Simulation summary

Pd₂GeO₆, As_O (next to 2 Ge and 1 Pd) in a sheet, 1 in 30 / r2SCAN meta-GGA / net spin moment of the cell: 1 μB / largest spin moment on one atom: 0.351 μB
(100) tetragonal TlHBr₂ surface in I4/mcm, 14.7 Å film / DFT-LDA (remark: doubtful: it includes the strain energy of another functional's geometry) / surface energy: 0.22 J/m²
monoclinic NaO₂Cl in C2/c, Se_Cl, 1 in 6 / r2SCAN meta-GGA / substitution energy: -1.78 eV
monoclinic Zn₄Mg₄TeSe₇ in Pm / DFT (PBEsol) / hole mass (harmonic mean over directions): 0.388 m_e / energy of mixing from MgZnTe2 and MgZnSe2 in the Pm structure: -4.601 meV/atom
HfZr5C4N2 in C2/m / DFT (PBEsol) / formation energy: -1.33 eV per atom
HfAu2Al in P63/mmc, (10-10) surface, 7.6 Å film / r²SCAN+SOC / work function: 4.37 eV
tetragonal Ga₂ZnSiAs₄ in I4̄2m / SevenNet-0+D3(BJ) (machine-learned potential) / volume: 22.3 Å³ per atom
triclinic Sc₃Si₅ (scandium silicide) in P1, neutral V_Sc (10-fold site), 32-atom cell / DFT (PBEsol) / density of states within about 0.4 eV of the Fermi level: 0.366 states/eV per atom